compound	space group	theory	remark	D_calc [g cm⁻³]	mean distance to the closest neighbouring atom [Å]	cell parameter a [Å]	average distance from the Ti site to its 8 nearest neighbors [Å]
cubic Mn2 Si1 Ti1	#225	r2SCAN	doubtful	6.478	2.492	5.754	2.492